DFT results

Co2GeSi (space group P21, no. 4), [010], [001] shear strain component = +0.75% / DFT-LDA / elastic strain energy: 0.220 meV atom⁻¹ / shearing stress: 0.863 GPa
YAlO3 (space group R32, no. 155), uniaxial ε_[1-100] = +2.4%, ε⊥ = 0 / DFT (PBEsol) / theoretical minimum vertical band gap: 4.033 eV
HfSTe, sheet / revPBE / electron affinity (EA): 5.06 eV
diamond (C) / DFT-LDA (remark: without LO-TO splitting) / maximum zone-center phonon frequency (no LO-TO splitting): 1324 1/cm [measured: highest zone-centre phonon = 1332 cm⁻¹ (diamond, single crystal, Raman)]